Co1 O6 Rh2 Ti1 in R3, rhombohedral
functional: r2SCAN+U
bulk modulus: 223 GPa